Calculated properties

Task: estimate the r2SCAN+rVV10 result for BiSb3O8 (C2).
Answer: energy of formation -1.59 eV per atom

Task: estimate the DFT (r2SCAN) result for KCdP (P63/mmc, hexagonal).
Answer: volume 27.8 Å³ per atom